* Re migration along the hcp Ru (10$\bar{1}$1)[1$\bar{2}$10] symmetric tilt GB: RPBE (remark: the same calculation in r2SCAN missed its lab check) segregation energy from its most stable site in bulk Ru (negative if bound) -0.06 eV